DFT results

DFT-r2SCAN run on hexagonal TaSi2 (P6_222, no. 180), Se on Si's site at the stacking fault on (0001), with a shift of 1/6[2-1-10] (remark: not checked against measurements) finished: ΔE_seg (site adjacent to the fault plane, nearest position, negative = segregation favored) = -0.291 eV, segregation energy at the lowest-energy site near the fault (negative = bound) = -0.589 eV, change in fault energy per 1% of sites, estimated for a dilute random solid solution = -13.2 mJ/m²
PBEsol on rescaled r2SCAN geometries (VASP) run on SiC (P63mc), B on Si's site at the quadruple Shockley stacking fault (4,4) on (0001), 4H polytype, Zhdanov numbers counted towards the Si face, charge -1 (remark: not checked against measurements; uncertain by about 0.01 eV from the potential step across the fault) finished: segregation energy (on the site nearest the fault plane, negative if bound, from the bulk's hexagonal site, from the side of the polar fault on which the guest's energy is lower) = 0.131 eV, segregation energy (on the lowest site near the fault, negative if bound, from the bulk's hexagonal site, from the side of the polar fault on which the guest's energy is lower) = 0.109 eV
DFT-r2SCAN run on ZnO (P63mc), interstitial Cu at the inversion domain boundary of the type IDB* on (10-10), charge +1 (remark: not checked against measurements) finished: segregation energy for the most stable site in the planar fault, with negative values meaning binding = -0.867 eV
PBEsol on r2SCAN geometries run on cubic Pt (Fm-3m, no. 225), Te on Pt's site at the intrinsic stacking fault on (111) (remark: not checked against measurements) finished: ΔE_seg (site adjacent to the fault plane, nearest position, negative = segregation favored) = -0.298 eV
r2SCAN+rVV10 on rescaled rev-vdW-DF2 geometries run on Si-terminated IrSi(011) surface with one Si atom at 2.7 Å depth replaced by Mg, axes b < a < c (remark: the same calculation in rev-vdW-DF2 missed its lab check on pure metals; reference state: a whole plane shifted sideways, so it may depend on the slab's size) finished: segregation energy E_seg with respect to the same type of site at a depth of 4.5 Å (negative if this site is favoured) = -0.47 eV
DFT-r2SCAN run on cubic W (Im-3m, no. 229), Zn on W's site at the top of the slip by 1/2[11-1] on (112) (remark: not checked against measurements; the reference site may not be converged) finished: ΔE_seg (site adjacent to the fault plane, nearest position, negative = segregation favored) = -0.924 eV
rev-vdW-DF2 run on substitutional Sb at the Si site 3.0 Å below the Co/Si-terminated CoSi(100) surface (remark: this method missed its lab check on pure metals) finished: segregation energy E_seg with respect to the same type of site at a depth of 4.4 Å (negative if this site is favoured) = -0.17 eV
HSE06 on r2SCAN geometries run on cubic BN (F-43m, no. 216), Tl on B's site at the coherent twin boundary on (111), a rotation twin, charge 0 (remark: not checked against measurements) finished: ΔE_seg (site adjacent to the fault plane, nearest position, negative = segregation favored) = -0.257 eV, segregation energy at the lowest-energy site near the fault (negative = bound) = -0.264 eV
PBEsol on r2SCAN geometries run on cubic ZnTe (F-43m, no. 216), Sc on Zn's site at the coherent twin boundary on (111), a rotation twin, charge +1 (remark: not checked against measurements) finished: dopant segregation energy at the site closest to the fault plane, taken from the side of the polar fault with the lower dopant energy, negative values meaning segregation is favored = -0.029 eV, minimum segregation energy over sites near the planar fault, for the side of the polar fault on which the defect has the lower energy, negative if bound to the fault = -0.033 eV
DFT-r2SCAN run on cubic Ru (Fm-3m, no. 225), Sc on Ru's site at the coherent twin boundary on (111) (remark: not checked against measurements; the reference site may not be converged) finished: ΔE_seg (site adjacent to the fault plane, nearest position, negative = segregation favored) = 0.217 eV, segregation energy at the lowest-energy site near the fault (negative = bound) = -0.122 eV
PBEsol on r2SCAN geometries run on cubic Mo (Im-3m, no. 229), Zn on Mo's site at the top of the slip by 1/2[1-11] on (110) (remark: not checked against measurements) finished: ΔE_seg (site adjacent to the fault plane, nearest position, negative = segregation favored) = -0.548 eV
PBEsol on rescaled r2SCAN geometries (VASP) run on GaAs (F-43m), Sb on As's site at the intrinsic stacking fault on (111), charge 0 (remark: not checked against measurements) finished: ΔE_seg (site adjacent to the fault plane, nearest position, negative = segregation favored) = -0.025 eV
rev-vdW-DF2 run on In substituting for one Co atom at a depth of 0.7 Å in Si-terminated CoSi2(111), In relaxes off the site (remark: this method missed its lab check on pure metals; the thin clean slab is slightly more stable with its upper planes slid; reference state: metastable, as a structure with a displaced host atom lies lower) finished: segregation energy E_seg with respect to the same type of site at a depth of 3.8 Å (negative if this site is favoured) = -2.71 eV
BEEF-vdW on rescaled rev-vdW-DF2 geometries run on W in place of one N atom 0.8 Å below the N-terminated ε-TaN(10-11) surface, W relaxes off the site (remark: the same calculation in rev-vdW-DF2 missed its lab check on pure metals; reference state: metastable, as a structure with a displaced host atom lies over 1 eV lower) finished: segregation energy E_seg with respect to the same type of site at a depth of 4.8 Å (negative if this site is favoured) = -6.20 eV
DFT-r2SCAN run on cubic Nb (Im-3m, no. 229), Y on Nb's site at the top of the slip by 1/2[1-11] on (110) (remark: not checked against measurements) finished: ΔE_seg (site adjacent to the fault plane, nearest position, negative = segregation favored) = -0.521 eV, change in fault energy per 1% of sites, estimated for a dilute random solid solution = -15.1 mJ/m²
r2SCAN+rVV10 on rescaled rev-vdW-DF2 geometries run on MnP-type RhSi(011) slab with one Mo-for-Si substitution 1.4 Å from its Si-terminated surface, axes b < a < c (remark: the same calculation in rev-vdW-DF2 missed its lab check on pure metals; a whole plane shifted sideways, so it may depend on the slab's size; reference state: a whole plane shifted sideways, so it may depend on the slab's size) finished: segregation energy E_seg with respect to the same type of site at a depth of 4.2 Å (negative if this site is favoured) = -0.19 eV